DFT results

a freestanding (110)-oriented rutile TiO<sub>2</sub> (P42/mnm) film 6 cation layers thick (2×1 in-plane supercell, bare slab, 1 Al replacing Ti plus 1 F replacing O in a 38 Å² cell, dopants one cation layer below the surface) was studied in LDA on r2SCAN+rVV10 geometries (remark: the same calculation in r2SCAN+rVV10 missed its lab check), where its energy change on moving Al from the slab center to the given site (negative if downhill) equals -0.159 eV per Al.
an m-HfO<sub>2</sub> (001) slab in vacuum (P21/c, 6 cation layers) ((2×1) slab cell, clean, 1 Al-for-Hf and 1 F-for-O substitutions per 53 Å² surface unit cell, dopants in the surface cation plane) was studied in one-shot HSE06 on r2SCAN+rVV10 orbitals and geometries (remark: the same calculation in r2SCAN+rVV10 missed its lab check; includes a lasting rearrangement of the host), where its energy change on moving Al from the slab center to the given site (negative if downhill) equals -2.008 eV per Al.